* Cd3MnTe4 [R3m]: HSE06 net spin moment 0.62 μB per atom
* ZrCoPtAl [F-43m]: PBEsol net spin moment 0.33 μB per atom
* Pd6CoFe [P4/mmm], at 10 GPa: r2SCAN net spin moment 0.95 μB per atom
* Ru2InYO7 [Imma]: HSE06 (remark: not the ground state) net spin moment 0.36 μB per atom
* Mn2Pt3Co4 [C2/m], biaxially strained by -3.6% in the (001) plane: r2SCAN net spin moment 1.81 μB per atom
* AgCr3Se8 [C2/m], FM state: HSE06 net spin moment 0.28 μB per atom
* Sn2MnIn2S6 [C2/m]: HSE06 net spin moment 0.45 μB per atom
* Ni2Co2Fe [R3m], biaxially strained by -0.75% in the (0001) plane: PBEsol net spin moment 1.34 μB per atom
* Ir4VGe3 [I4/mmm]: SCAN net spin moment 0.24 μB per atom
* Ti3Rh6Fe2Co [C2/m]: PBEsol net spin moment 0.37 μB per atom
* Co3Ge [P63/mmc]: r2SCAN net spin moment 1.09 μB per atom
* NiOBr [Pmmn]: rVV10 net spin moment 0.28 μB per atom